Calculated properties

Task: estimate the GGA-PBEsol result for the band of the symmetric N-C stretch of CH3 bonded to N (one mode per cell) at the reacting site before the step NMe2* → NMe* + CH3* (earlier: NMe2 is adsorbed alone) on clean Mo(110) surface (cell area 1.1 nm²).
Answer: mean bond distance of the stretching bonds 1.464 Å